DFT results

Within r2SCAN on r2SCAN+rVV10 geometries, a surface Ru atom (bonded to 9 Ru, and to C of the adsorbate; level with the adsorbate-free surface's top heavy atom; one of 6 alike) beside reacted AlMe3 (split into CH3Al (on Ru) and 2 × CH3 (on Ru)) on bare Ru(0001) (coverage 0.99 per nm²) (remark: other products may be lower) is found to have a Bader charge of Ru (ground state) of 0.06 e, a Bader charge of Ru (with the core hole, counting its charge) of -0.23 e and a range of the initial-state Ru 3d5/2 shifts over the like atoms (highest less lowest) of 0.09 eV. Within r2SCAN on r2SCAN+rVV10 geometries, a surface Ru atom (bonded to 6 Al and 4 Ru, and to Ga of the adsorbate; level with the adsorbate-free surface's top heavy atom; one of 2 alike) beside reacted GaEt3 (split into C2H5Ga (on Al and Ru) and 2 × C2H5 (on Ru)) on bare RuAl(110) (coverage 1.00 per nm²) (remark: other products may be lower) is found to have a Bader charge of Ru (ground state) of -1.88 e, a Bader charge of Ru (with the core hole, counting its charge) of -1.72 e and a range of the initial-state Ru 3d5/2 shifts over the like atoms (highest less lowest) of 0.15 eV.